tetragonal Ba$_{4}$CuO$_{5}$ (space group I4/m, no. 87), cell parameters taken from Ca$_{4}$CuO$_{5}$; BEEF-vdW; net magnetic moment 0.1 μB/atom
C7H5Br2NO2 (space group P-1), +1.5% uniaxial strain along [001]; MN12-SX; theoretical band gap 3.7 eV
monoclinic K$_{4}$LiCuAsP (space group Cm, no. 8); HSE06; theoretical smallest direct gap 1.893 eV
tetragonal AgGa$_{4}$AlSe$_{8}$ (space group P$\bar{4}$2m, no. 111); PBEsol; bulk modulus 39 GPa
tetragonal Cr$_{2}$Rh$_{3}$ (space group I4/mmm, no. 139); MS0; theoretical band gap 0.0 eV
monoclinic HfZrSi$_{2}$O$_{8}$ (space group Pm, no. 6), cell parameters taken from HfZrTi$_{2}$O$_{8}$; PBEsol (remark: doubtful); mean electron effective mass 2.19 m_e
FeRh7 (space group I4/mmm); PBEsol; density 12.12 g/cm³; mean distance to the nearest neighbour 2.647 Å; lattice constant a 3.765 Å; lattice constant c 15.01 Å; mean distance from the Rh site to its 12 nearest neighbours 2.661 Å
tetragonal CaMn$_{2}$Sn$_{2}$ (space group I4/mmm, no. 139); PET-OMat-S (machine-learned potential) (remark: not the ground state; doubtful: it relaxed to a cell whose proportions differ from the given one's by over 8%); volume 23 Å³/atom
Ti3MoAl2 (space group P4/mmm); PET-OMat-S (machine-learned potential) (remark: without LO-TO splitting); highest zone-center phonon frequency 313 cm-1
C4H3ClN2 (space group P21/c); r2SCAN+D3(BJ); theoretical band gap 3.2 eV
YPd4Cu2Ga (space group R-3m); vdW-DF3-opt2 (remark: doubtful: it includes the strain energy of another functional's geometry); formation energy -0.5 eV/atom
orthorhombic W$_{2}$Ru$_{5}$Al (space group Amm2, no. 38), cell parameters taken from W$_{2}$Ru$_{5}$Co; r2SCAN; mean distance to the nearest neighbour 2.617 Å; mean distance from the Al site to its 12 nearest neighbours 2.676 Å
tetragonal V$_{5}$IrSi$_{2}$ (space group P$\bar{4}$m2, no. 115); PBEsol; volume 13 Å³/atom
monoclinic C$_{7}$H$_{8}$S (space group P2$_{1}$, no. 4), at p = 4 GPa; r2SCAN+rVV10; theoretical band gap 3.5 eV
MnCu4In (space group F-43m), spins tetrahedral; PBEsol; net magnetic moment 0.0 μB/atom
orthorhombic W$_{3}$SiC (space group Cmcm, no. 63); PET-OMAD-S (machine-learned potential); lowest optical phonon at the zone centre (negative if imaginary) 59.27 cm⁻¹